{"compound": "HfCo4In", "space_group": "F-43m", "method": "DFT (r2SCAN)", "reflectance trough wavelength [nm]": 390, "reflectivity at the bottom of the spectral dip [%]": 50}
{"compound": "Ti2TaZn", "space_group": "P4/mmm, no. 123", "method": "DFT (r2SCAN)", "reflectance trough wavelength [nm]": 450, "reflectivity at the bottom of the spectral dip [%]": 52}